Simulation summary

Q: What does r2SCAN molecular dynamics give for one impact of a neutral 25 eV Ne atom on Si(100)-(2×1), with one F on each dimer atom (incident along the normal, aimed at a point 0.1 Å from the highest Si atom, on a line that passes 0.59 Å from F 1.5 Å above the top and 0.10 Å from Si at the top, slab at 0 K, depths below the host's highest atom, negative above it) (remark: one trajectory, not a mean)?
A: The gain in potential energy (at 32.2 fs) is 5.80 eV, the gain in potential energy (at 48 fs) is 6.71 eV, the gain in potential energy (at 81 fs) is 10.98 eV, the gain in potential energy (at 97.9 fs) is 11.87 eV, the gain in potential energy (at 119.4 fs) is 14.89 eV and the gain in potential energy (at 158.4 fs) is 16.18 eV.

Q: What does r2SCAN molecular dynamics give for the recoil ejection of SO from the surface of monolayer of MoS2, then modified (S replaced by 2 O: 2.9 per nm²) (kick along the outward normal to the group SO as a whole, which has 2 S-O bonds to the surface and whose S lies 0.87 Å below the highest atom, 1.40 nm² cell at 0 K, one trajectory after a recoil of 2.449 eV) (remark: may be off, as the trajectory didn't conserve energy well)?
A: The gain in potential energy (at 469.8 fs) is 1.90 eV and the gain in potential energy (at 556.8 fs) is 1.82 eV.

Task: estimate the r2SCAN molecular dynamics result for the recoil ejection of Si from the surface of Si0.5Ge0.5(100)-(2×1), with one H on each dimer atom (kick along the outward normal to the Si atom, which has 3 Si-Ge and 1 Si-Si bonds to the surface and lies 2.69 Å below the highest atom, 1.22 nm² cell at 0 K, one trajectory after a recoil of 11.6 eV).
Answer: gain in potential energy (at 6.16 fs) 1.48 eV, gain in potential energy (at 13.05 fs) 3.62 eV, gain in potential energy (at 19.52 fs) 4.13 eV, gain in potential energy (at 27.62 fs) 4.45 eV, gain in potential energy (at 36.2 fs) 5.28 eV and gain in potential energy (at 45.46 fs) 6.33 eV

Q: What does r2SCAN molecular dynamics give for the recoil ejection of O from the surface of initially clean Ge(100)-p(2×2) (asymmetric dimers) with 3.1 O/nm² added (kick along the outward normal to the O atom, which has 2 O-Ge bonds to the surface and lies 0.13 Å below the highest atom, 1.28 nm² cell at 0 K, one trajectory after a recoil of 7.963 eV)?
A: The gain in potential energy (at 66.34 fs) is 6.66 eV and the gain in potential energy (at 86.48 fs) is 6.50 eV.

Q: What does r2SCAN molecular dynamics give for the recoil ejection of ZrF from the surface of originally bare monoclinic ZrO2(-111) on which O has been replaced by 2 F at 10.5 per nm² (kick along the outward normal to the group ZrF as a whole with ligands that it shared with its neighbours, which has 3 Zr-O, 4 Zr-F and 1 F-Zr bonds to the surface and whose Zr lies 4.33 Å below the highest atom, 1.33 nm² cell at 0 K, one trajectory after a recoil of 19.78 eV) (remark: may be off, as the trajectory didn't conserve energy well)?
A: The gain in potential energy (at 84.69 fs) is 9.31 eV, the gain in potential energy (at 101.42 fs) is 10.85 eV, the gain in potential energy (at 123.56 fs) is 12.03 eV, the gain in potential energy (at 160.08 fs) is 12.26 eV, the gain in potential energy (at 193.18 fs) is 12.66 eV and the gain in potential energy (at 231.7 fs) is 12.90 eV.

Task: estimate the r2SCAN molecular dynamics result for the recoil ejection of Ta from the surface of bare cubic TaN(100) (kick along the outward normal to the Ta atom, which has 5 Ta-N bonds to the surface and lies 0.35 Å below the highest atom, 0.77 nm² cell at 0 K, one trajectory after a recoil of 9.477 eV).
Answer: gain in potential energy (at 16.41 fs) 1.07 eV, gain in potential energy (at 36.06 fs) 2.56 eV, gain in potential energy (at 55.71 fs) 4.18 eV, gain in potential energy (at 78.17 fs) 5.94 eV, gain in potential energy (at 109.04 fs) 7.08 eV and gain in potential energy (at 151.15 fs) 7.47 eV

Q: What does r2SCAN molecular dynamics give for one impact of a neutral 5 eV H atom on pristine (100) facet of MgO (incident along the normal, on a line that passes 1.09 Å from O at the top and 1.11 Å from Mg at the top, slab at 0 K, depths below the host's highest atom, negative above it) (remark: the total energy wasn't well conserved; one trajectory, not a mean)?
A: The gain in potential energy (at 11.9 fs) is 2.78 eV, the gain in potential energy (at 15.4 fs) is 3.25 eV, the gain in potential energy (at 55.2 fs) is 2.76 eV, the gain in potential energy (at 106.2 fs) is 2.60 eV, the gain in potential energy (at 156.6 fs) is 2.74 eV and the gain in potential energy (at 217.4 fs) is 2.29 eV.

Task: estimate the r2SCAN molecular dynamics result for the recoil ejection of N from the surface of clean Mo(100) surface after addition of 7.6 N/nm² (kick along the outward normal to the N atom, which has 4 N-Mo bonds to the surface and lies 0.03 Å below the highest atom, 0.79 nm² cell at 0 K, one trajectory after a recoil of 7.563 eV).
Answer: gain in potential energy (at 5.42 fs) 1.20 eV, gain in potential energy (at 11.67 fs) 3.42 eV, gain in potential energy (at 18.35 fs) 5.11 eV, gain in potential energy (at 29.52 fs) 6.23 eV, gain in potential energy (at 44.87 fs) 6.68 eV and gain in potential energy (at 64.52 fs) 6.84 eV

Q: What does r2SCAN molecular dynamics give for one impact of a neutral 25 eV Ar atom on one-layer-thick 2D WSe2 (incident along the normal, aimed at a point 0.1 Å from the middle of the widest gap between the top atoms, on a line that passes 1.81 Å from Se at the top and 1.94 Å from Se at the top, slab at 0 K, depths below the host's highest atom, negative above it) (remark: one trajectory, not a mean)?
A: The gain in potential energy (at 1.2 fs) is -0.02 eV, the gain in potential energy (at 7.1 fs) is 0.11 eV, the gain in potential energy (at 13.1 fs) is 0.92 eV, the gain in potential energy (at 19.2 fs) is 3.98 eV, the gain in potential energy (at 26.1 fs) is 10.62 eV and the gain in potential energy (at 27.7 fs) is 12.12 eV.

Q: What does r2SCAN molecular dynamics give for one impact of a neutral 25 eV Ar atom on fluorinated m-HfO2(-111) holding 18.3 F/nm², after 2.3/nm² exchanges of O for 2 F (incident along the normal, on a line that passes 1.32 Å from F 1.0 Å above the top and 0.56 Å from Hf 0.5 Å below the top, slab at 0 K, depths below the host's highest atom, negative above it) (remark: the total energy wasn't well conserved; one trajectory, not a mean)?
A: The gain in potential energy (at 38.1 fs) is 8.07 eV, the gain in potential energy (at 47.1 fs) is 5.69 eV, the gain in potential energy (at 56 fs) is 7.12 eV, the gain in potential energy (at 64.8 fs) is 7.94 eV, the gain in potential energy (at 73.6 fs) is 8.07 eV and the gain in potential energy (at 114.3 fs) is 8.02 eV.

Q: What does r2SCAN molecular dynamics give for one impact of a neutral 50 eV Ar atom on amorphous SiO2 with 2.1 OSiMe3 and 2.1 OH groups per nm² (incident along the normal, aimed at a point 0.1 Å from the highest Si atom, on a line that passes 1.55 Å from H 1.8 Å above the top and 1.67 Å from H 1.9 Å above the top, slab at 0 K, depths below the host's highest atom, negative above it) (remark: the total energy wasn't well conserved; one trajectory, not a mean; a learned potential made the glass)?
A: The gain in potential energy (at 0.8 fs) is 0.00 eV, the gain in potential energy (at 5 fs) is 0.14 eV, the gain in potential energy (at 9.2 fs) is 1.00 eV, the gain in potential energy (at 13.4 fs) is 3.66 eV, the gain in potential energy (at 17.8 fs) is 9.67 eV and the gain in potential energy (at 23.5 fs) is 26.32 eV.

Q: What does r2SCAN molecular dynamics give for the recoil ejection of ZnCl2 from the surface of a-InGaZnO4 with OH (reconstructed) + 6.9 HCl nm⁻² (kick along the outward normal to the group ZnCl2 as a whole, which has 2 Zn-Cl bonds to the surface and whose Zn lies 2.13 Å below the highest atom, 1.16 nm² cell at 0 K, one trajectory after a recoil of 2.843 eV) (remark: may be off, as the trajectory didn't conserve energy well; a learned potential made the glass)?
A: The gain in potential energy (at 343.3 fs) is 1.78 eV.